First-principles data

ordered Hf$_{0.2}$Zr$_{0.4}$Ti$_{0.4}$N (I4mm, no. 107) by DFT (r2SCAN) → density of states within about 0.2 eV of the Fermi level 0.379 states/eV per atom
ClHSc (R$\bar{3}$m, no. 166), nanosheet, thickness of 3 layers by r2SCAN+D3(BJ) → density of states within about 0.2 eV of the Fermi level 0.197 states/eV per atom
In$_3$Ir$_2$Mg$_3$Rh (P$\bar{6}$2m, no. 189), (10$\bar{1}$0) slab, d$_{slab}$ = 13.2 Å by hybrid DFT (HSE06) → density of states within about 0.2 eV of the Fermi level 0.342 states/eV per atom
CoTi$_2$ (I4/mmm, no. 139) by BLYP → density of states within about 0.2 eV of the Fermi level 0.867 states/eV per atom, mean Fermi velocity 2.798 10⁵ m/s, spin polarisation near the Fermi level 5.06 %, largest spin moment on one atom 0.246 μB
AuPd$_4$Zn$_5$ (P4/mmm, no. 123), (110) slab, d$_{slab}$ = 6.1 Å by PET-OMat-S (machine-learned potential) → surface energy 1.1 J/m2
AsGa$_5$InN$_5$ (Cm, no. 8) by DFT (PBEsol) → density of states within about 0.4 eV of the Fermi level 0.054 states/eV per atom
Al$_2$Au$_2$Zr (P4/nmm, no. 129) by DFT (PBEsol) → volume 18 Å³/atom
W2Si (P-31m) by hybrid DFT (HSE06) → computed band gap 0.0 eV
GeSb$_4$Se$_4$ (P$\bar{3}$m1, no. 164) by DFT (LDA) → computed gap between filled and empty levels 0.000 eV
lonsdaleite Si, (10$\bar{1}$1) slab, hydrogen-terminated film, 4.4 Å thick by HSE12s → computed smallest direct gap 2.739 eV; vs expt.: bulk Si (Fd-3m): smallest direct gap = 3.43 eV (0 K, at zone centre)
LaRhSi (P2$_1$3, no. 198), germanium atom occupying a silicon lattice site, 1 in every 8 substituted by vdW-DF2 (remark: doubtful: it includes the strain energy of another functional's geometry) → substitution energy 0.2 eV
Ge$_2$S$_3$Sn$_4$Te$_3$ (Pm, no. 6), antimony atom occupying a tellurium lattice site (next to 6 Sn), 1 in every 6 substituted by DFT (LDA) (remark: doubtful: it includes the strain energy of another functional's geometry) → substitution energy 0.5 eV